DFT results

Calculations on TlCoPaS3 (Cmcm) with r²SCAN yield an average Bader charge of Tl of 0.67 e, an average Bader charge of Co of 0.48 e, an average Bader charge of Pa of 2.12 e and an average Bader charge of S of -1.09 e.
Calculations on Zr$_6$PdZn (#200) with r²SCAN yield an average Bader charge of Zr of 0.60 e, an average Bader charge of Pd of -2.11 e and an average Bader charge of Zn of -1.48 e.